Crystal; Symmetry; Method; Result
CsTaAs2O8; C2/m; SevenNet-l3i5+D3(BJ) (machine-learned potential); mean atomic volume 18 Å3/atom
SrSiVSbO8; P3; PBEsol; E_form -2.2 eV/atom